Simulation summary

Formula & Space group & Theory & Linear-in-k spin-splitting parameter of the valence band edge from r²SCAN [eV Å] & Valley splitting at the valence band maximum (r2SCAN) [meV] \\
\hline
CuZnTeI & I212121 & r2SCAN with spin-orbit coupling & 0.19 & 0.000 \\